Formula; Symmetry; Case; Functional; IP [eV]
NaInSe2 (11-20); R-3m; 6.0-Å-thick slab; HSE06@PBE; 5.28